r2SCAN+rVV10 gives TaNb2Mo2W6 (space group Cm) (remark: doubtful: it includes the strain energy of another functional's geometry) an energy of mixing from TaNb2W8 and TaNb2Mo8 in the C2/m structure of -2.740 meV/atom.
HSE06 hybrid DFT gives TaNb₂Mo₄W₄ (space group C2/m) (remark: doubtful: it includes the strain energy of another functional's geometry) an energy of mixing from TaNb2W8 and TaNb2Mo8 in the C2/m structure of -17.27 meV/atom.